Simulation summary

RPBE run on HfNbTe4(001) slab (space group P2/m), slab: large finished: adsorption energy of N by RPBE = 0.43 eV
r2SCAN run on CoRhGa2 (space group P4/mmm) finished: formation energy = -0.45 eV per atom
r2SCAN run on Sc2In2Ta2N3 (space group P-3m1) finished: volume = 14.2 Å³ per atom
r2SCAN+rVV10 run on SiOTe (space group P2_1/c) finished: shear modulus = 12 GPa, Young's modulus = 29 GPa
r2SCAN run on Nb6Si2O11 (space group P-3m1) finished: shear modulus = 120 GPa, Young's modulus = 305 GPa
r2SCAN run on B4As3P (space group I-42m), (100) surface finished: surface energy = 1.80 J/m²
r2SCAN run on Y5ZrGe3Se3 (space group Cm) finished: density = 5.65 g/cm³, energy above competing phases = 53 meV/atom, cohesive energy = 5.34 eV/atom, states at Fermi level = 0.20 per eV per atom
r2SCAN run on ScInTeO6 (space group P321) finished: volume = 12.1 Å³ per atom
r2SCAN run on Ba2GeSi3 (space group Pnma) finished: formation energy = -0.50 eV per atom
r2SCAN run on KSc6Hf2N9 (space group P-3m1), He at an interstitial site (He_i) finished: change of the cell's net moment with one He atom added = 0.00 μB
r2SCAN run on Hf2PbN(0001) slab (space group P6_3/mmc) finished: adsorption energy of whole H2O in r2SCAN = -0.85 eV
HSE06 run on K4Ga2O3(O2)2 (space group C2) finished: calculated band gap = 4.07 eV